First-principles data

- CuMg6CoO8 [P4/mmm]: r2SCAN+U formation energy -2.5 eV/atom
- CaLa2Pt4Ge3 [P-4m2, tetragonal]: DFT (r2SCAN) formation energy -1.0 eV/atom
- BaRhAuBi2 [P2_1/m, monoclinic]: r2SCAN+rVV10 formation energy -0.6 eV/atom
- In2ZrBr4Cl2 [C2/m, monoclinic]: r2SCAN+rVV10 formation energy -1.4 eV/atom
- ScMnRh2 [Fm-3m, cubic]: DFT (r2SCAN) formation energy -0.8 eV/atom
- SrBiPaO2 [I4mm, tetragonal]: DFT (r2SCAN) formation energy -2.7 eV/atom
- Cs3Ag2CuF9 [P-3m1, trigonal]: DFT (r2SCAN) formation energy -2.2 eV/atom
- Y5PtSb2 [Pnma, orthorhombic]: r2SCAN+rVV10 formation energy -1.1 eV/atom